According to harmonic transition-state theory on rev-vdW-DF2, the reaction Zr(N(CH3)2)* → Zr(CH3NCH2)* + H* on Si-terminated ZrSi2(021) (axes c < a < b) (remark: this method missed its lab check on barriers; the barrier may be too low, as DFT didn't follow the whole path) has a log10 of the forward rate constant in s⁻¹ (200 °C) of 3.8, a log10 of the forward rate constant in s⁻¹ (300 °C) of 5.2, a log10 of the forward rate constant in s⁻¹ (400 °C) of 6.3 and a log10 of the backward rate constant in s⁻¹ (300 °C, per site at unit coverages) of 7.4.

At the a collision-limit estimate on ωB97M(2)//PBE0-D3(BJ) level, the gas-phase reaction SF5 → SF4 + F (remark: not checked against measurements) shows a log10 of an upper bound on the high-pressure rate constant in s⁻¹ (200 °C) of 0.5, a log10 of an upper bound on the high-pressure rate constant in s⁻¹ (300 °C) of 3.4 and a log10 of an upper bound on the high-pressure rate constant in s⁻¹ (400 °C) of 5.5.

At the ωB97M-V/SMD//B3LYP-D4 level, the bond-cleaving attack of water, assisted by F⁻, on the Si–N bond of the Si3N4 cluster model SiF3-NHSiH3 in the aqueous phase (3 extra explicit H2O, [etchant] = 1 M, associative pathway) (remark: this method missed its lab check; another path, with a much lower barrier, may be taken instead; ωB97M-V's Si-N barriers are far below those from measured etch rates) shows a gas-phase electronic part of the Gibbs energy barrier at 25 °C of 69.5 kJ/mol, a continuum solvation part of the Gibbs energy barrier at 25 °C of 6.0 kJ/mol, a zero-point part of the Gibbs energy barrier at 25 °C of -2.9 kJ/mol, a thermal enthalpy part of the Gibbs energy barrier at 25 °C of -1.6 kJ/mol and an entropic (-TΔS) part of the Gibbs energy barrier at 25 °C of 1.5 kJ/mol.

According to HSE06 ΔSCF on r2SCAN+rVV10 geometries, a surface Al atom (bonded to 2 F and 3 O, and to Cl of the adsorbate; 3.3 Å below the adsorbate-free surface's top heavy atom) beside intact adsorbed TiCl4 on amorphous Al2O3 with 7.2 F atoms/nm² (adsorbate coverage of 0.90 per nm²) (remark: its lab check passed, but had no case like this; one small patch, and a learned potential made the glass; the surface is metastable, as it has a lower form; partly dissociated, with a bond stretched by over 18%; a bond of the surface opens) has a core-level Al 2p3/2 binding-energy shift (relative to the substrate's own line) of 0.47 eV.

According to CCSD(T)//ωB97X-D3(BJ), the gas-phase ion-pair formation e⁻ + Y(SH) → Y⁺ + SH⁻ + e⁻ (remark: not checked against measurements; a ground state's spin is unsure) has a thermochemical threshold energy at 0 K of 7.80 eV.

At the optB88-vdW//r2SCAN+rVV10 level, the reaction [C2H5O]* + Hf(NMe2)4 → NMe2* + [C2H5O]Hf(NMe2)3 (Hf(NMe2)4 = tetrakis(dimethylamido)hafnium) at a full inhibitor layer of ethanol (bound by EtOH + OH* → C2H5O* + H2O; 5.9 per nm²) on amorphous HfO2 with 6.7 OH per nm² (1.19 nm² cell) (remark: not checked against measurements; one patch of a glass that a learned potential made) shows a reaction energy (from the separated reactants to the adsorbed products) of -0.54 eV and a reaction energy (from the separated reactants to the separated products) of 0.39 eV.

According to r²SCAN, an In atom (bonded to 5 O; 3.93 Å from the defect) at interstitial H (charge +1; as a hydroxyl; nearest metals Zn at 2.4 Å, Zn at 2.6 Å, In at 2.6 Å, In at 2.8 Å and In at 3.0 Å) in a-InZnO (In:Zn = 1:1) (remark: such values missed their lab check, which had only other elements; a learned potential made the glass) has a quadrupole coupling C_Q of ¹¹⁵In of -416 MHz and a field-gradient asymmetry η of 0.64.

According to HSE, Ca_Ga-V_N in gallium mononitride (μ_tot(q = +1) = 1 μB, μ_tot(q = 0) = 0 μB) has a transition level above valence band (+1/0) of 0.93 eV and a transition level below conduction band (+1/0) of 2.28 eV.

According to PBE0-D3(BJ)//ωB97X-D3(BJ), the gas-phase dissociative electron attachment e⁻ + Co(SiH3)(CO) → Co(CO) + SiH3⁻ (remark: not checked against measurements) has a thermochemical threshold energy at 0 K of 1.42 eV.

At the r2SCAN+rVV10 level, the etch step (*N)2(*NH)SiCl + HF(g) + NH3(g) → (*N)2(*NH)SiF + HCl(g) + NH3(g) (HF replacing Cl, with NH3 as the proton's relay) on β-Si3N4(0001) with a mixed termination of 6.0 NH and 6.0 Cl per nm² (simulation box with 1.50 nm² in-plane area) (remark: one edge is a state of the slab's back) shows a calculated gap of the thin slab with its surface states (before the step) of 4.57 eV and a calculated gap of the thin slab with its surface states (after the step, with any gaseous product gone) of 4.60 eV.

According to PBE0-D3(BJ)/SMD//B3LYP-D4, Zn-O bond cleavage in Zn(OH)(H2O)2-OZn(OH)(H2O)2 (a cluster model for In, Ga, Zn or Sn oxides such as IGZO or ITO) by H2PO4⁻ in aqueous solution (with 3 more explicit water molecules and 1 mol dm⁻³ etchant, entering group attaches to the metal first, not the most favourable route found) (remark: this method missed its lab check; the metal has fewer neighbors than in many solids, so may react far more easily than its film; the metal may hold too few waters; ωB97M-V's barriers on metals are below measured ones; forms with a further bridge, which can be much lower, were left out) has a Gibbs energy barrier at 25 °C (largest rise from the reactants or any minimum reached first) of 26.1 kJ/mol.

According to transition-state theory on rev-vdW-DF2//r2SCAN+rVV10, WCl5 adsorbed on a full inhibitor layer of bis(dimethylamino)dimethylsilane (bound by SiMe2(NMe2)2 + H* → SiC4H12N* + C2H7N; 2.1 per nm²) on non-crystalline SiO2 with 4.1 surface OH groups per square nanometer (1.45 nm² of surface per supercell) (remark: not checked against measurements; one patch of a glass that a learned potential made; the slab has a lower form; with estimated vibrations) has a Arrhenius activation energy of molecular desorption (400 °C) of 0.84 eV, a log10 of the rate constant of molecular desorption in s⁻¹ (250 °C) of 9.0, a log10 of the rate constant of molecular desorption in s⁻¹ (400 °C) of 10.8 and a log10 of the rate constant of molecular desorption in s⁻¹ (550 °C) of 12.0.

According to r2SCAN+rVV10, the reaction O-H* + Mo(NtBu)2(NMe2)2 → O-Mo(NtBu)2(NMe2)* + HNMe2 (Mo(NtBu)2(NMe2)2 = bis(tert-butylimido)bis(dimethylamido)molybdenum) on non-crystalline TiO2 with 4.1 surface OH groups per square nanometer (1.46 nm² of surface per supercell) (remark: this method missed its lab check on barriers; a lower path may exist; one patch of a glass that a learned potential made) has an activation barrier (from the adsorbed state) of 0.32 eV and a transition-state energy (relative to the separated reactants) of -1.54 eV.

At the harmonic transition-state theory on rev-vdW-DF2 level, *HCHO → *CH2 + *O on the Al/Ir-terminated IrAl(110) facet (remark: this method missed its lab check on barriers) shows a log10 of the forward rate constant in s⁻¹ (200 °C) of 8.7, a log10 of the forward rate constant in s⁻¹ (300 °C) of 9.5, a log10 of the forward rate constant in s⁻¹ (400 °C) of 10.1, a log10 of the backward rate constant in s⁻¹ (300 °C, per site at unit coverages) of 5.5 and a log10 of the reaction probability per collision from the gas (300 °C) of 0.0.

According to r2SCAN+rVV10, the etch step (*Ge)SiF3 + HF(g) → *GeH + SiF4(g) (HF breaking the last Si-Ge back bond; once the site has reacted with 2 F2; Ge in place of two of the site's Si neighbours) on (2×1) Si(100) with F on every dimer atom, one each (periodic surface cell, 1.18 nm² in area) (remark: this method missed its lab check on barriers; a barrierless path may exist; a higher saddle may lie on the way; a lower path may exist; other bonds change too; the saddle covers only a later part of the step; the saddle covers only part of the step) has a reverse barrier (from the adsorbed products) of 1.92 eV.

According to one-shot HSE06 on r2SCAN+rVV10 orbitals and geometries, an isolated slab with 12 metal-atom layers built from bulk ferroelectric Pca21 Hf0.5Zr0.5O2 in the (110) orientation (polar axis along c, alternating Hf and Zr planes, clean surfaces) (remark: this method missed its lab check; the k-mesh can miss a band edge) has an ionisation energy (from the bulk band edge, mean of both faces) of 6.91 eV.

At the r2SCAN+rVV10 level, one Mn atom on free-standing pristine monolayer h-BN (where it lands) (remark: this method missed its lab check) shows a distance from the sheet's mid-plane of 3.44 Å.

At the ωB97M-V/SMD//B3LYP-D4 with no outer waters level, [Fe(SO3)(H2O)5]+ in water (octahedral, sextet, ligand bound by 1 O; ligand, in any protonation state: sulfite) shows a HOMO energy of -9.383 eV, a LUMO energy (may be a diffuse state) of -1.610 eV, a continuum solvation energy of -480.7 kJ/mol and a dipole moment (about the center of mass) of 25.08 D.

At the ωB97M-V//ωB97X-D3(BJ) level, gaseous RhCp(CO)⁺ (cation of: carbonyl(cyclopentadienyl)rhodium) shows a ground-state spin multiplicity of 2.

According to HSE06-D3//r2SCAN+rVV10, aniline adsorbed on bare α-MoO3(010) (molecular adsorption, coverage 0.77 nm⁻²) (remark: the gap nearly closes, so it's sensitive to the cell and method) has an adsorption energy (negative if bound) of -0.50 eV.

According to GGA-PBEsol, cubic gallium monoarsenide (space group F-43m) (relaxed [100] tensile loading at a fixed hydrostatic pressure of 8 GPa, with the pressurized crystal as the stress and strain reference) (remark: past the first instability in r2SCAN) has a true tensile stress (at 27.5% tensile strain) of 21.2 GPa and a true tensile stress (at 30% tensile strain) of 19.5 GPa.

According to RPBE ΔSCF on r2SCAN+rVV10 geometries, a Ta atom (in C8H24N4Ta; bonded to 4 N, and to 2 O of the surface) of reacted Ta(NMe2)5 (split into C8H24N4Ta (on Mo and O) and C2H6N (on Mo)) on Mo(110), with half a layer of O in threefold hollows (2×1) (coverage 0.89 per nm²) (remark: not checked against measurements; other products may be lower; less sure for a transition metal in a compound) has a core-level Ta 4f7/2 binding-energy shift (relative to Ta bonded to 5 N in gaseous Ta(NMe2)5, after adding the adsorbate-free surface's work function) of 0.83 eV.

At the ωB97X-D3(BJ) level, gaseous SiFBr2I (name: dibromofluoroiodosilane) shows a Hirshfeld charge on the Si atom of 0.32 e, a Hirshfeld charge on the F atom of -0.18 e, a Hirshfeld charge on each Br atom of -0.06 e and a Hirshfeld charge on the I atom of -0.02 e.

At the RPBE//rev-vdW-DF2 level, SiCl3N(CH3)2* on mixed Ru/Si-terminated RuSi(110) (CsCl structure) (remark: the same calculation in rev-vdW-DF2 missed its lab check) shows an adsorption energy (negative if bound) of 0.62 eV and a formation energy (against CH4(g), NH3(g), SiH4(g), HCl(g) and H2(g)) of 0.43 eV.

At the r2SCAN+rVV10 level, the reaction [C2H3O2]* + AlMe2(OiPr) → Me* + [C2H3O2]AlMe(OiPr)* (AlMe2(OiPr) = isopropoxodimethylaluminium) at a full inhibitor layer of acetic acid (bound by AcOH → C2H3O2* + ½ H2; 7.6 per nm²), less one molecule per cell, on bare Ru(0001) (1.57 nm² cell) shows a reacting Al-O distance at the transition state of 2.53 Å, a reacting Al-C distance at the transition state of 2.11 Å and a reacting C-Ru distance at the transition state of 2.19 Å.

According to r2SCAN-D4//ωB97X-D3(BJ), the dissociative attachment process e + TeO2 → O⁻ + TeO in the gas phase (remark: not checked against measurements) has a thermochemical threshold energy at 0 K of 2.27 eV.

At the B2GP-PLYP-D3(BJ)//ωB97X-D3(BJ) level, the electron-induced dipolar dissociation of gaseous SnCl(OH) into SnCl⁺ and OH⁻ (remark: not checked against measurements) shows a thermochemical threshold energy at 0 K of 9.39 eV.

According to CCSD(T)//ωB97X-D3(BJ), the gas-phase DEA pathway from V(OH)4 to the fragment anion OH⁻ and its neutral counterpart V(OH)3 (remark: not checked against measurements; some of this molecule's thresholds have a large triples correction) has a thermochemical threshold energy at 0 K of 2.26 eV.

At the B2GP-PLYP-D3(BJ)//ωB97X-D3(BJ) level, the gas-phase electron-impact dissociative ionization SeHCl + e⁻ → H⁺ + SeCl + 2e⁻ (remark: not checked against measurements) shows a thermochemical threshold energy at 0 K of 16.48 eV.

According to PBE0-D3(BJ)/SMD//B3LYP-D4 with no outer waters, the aqueous conversion of [WO2(C2H4O2)(OH)2(H2O)] (distorted octahedral, singlet, ligand bound by 1 carboxyl O, protonated at carboxyl O) to [WO2(C2H3O2)(OH)(H2O)2] (octahedral, singlet, ligand bound by 1 carboxyl O) (balanced by liquid water; ligand, in any protonation state: acetate) (remark: not checked against measurements) has a standard Gibbs energy change at 25 °C of 5.4 kJ/mol.

According to BEEF-vdW on rescaled rev-vdW-DF2 geometries, Si in place of one Rh atom 3.3 Å below the Si-terminated MnP-type RhSi(011) surface (lattice parameters b < a < c) (remark: the same calculation in rev-vdW-DF2 missed its lab check on pure metals; a whole plane shifted sideways, so it may depend on the slab's size) has a substitution energy (Si taken from solid Si, Rh returned to solid Rh) of 2.49 eV.

According to ωB97X-D3(BJ), the product complex of the gas-phase ligand exchange Ta((CH3)3CN)(N(CH3)2)3 + AlH3 → TaH((CH3)3CN)(N(CH3)2)2 + AlH2(N(CH3)2) (2S+1 = 1) has a Al-N distance (bond that the reaction forms) of 1.95 Å and a Al-N Mayer bond order (bond that the reaction forms) of 0.62.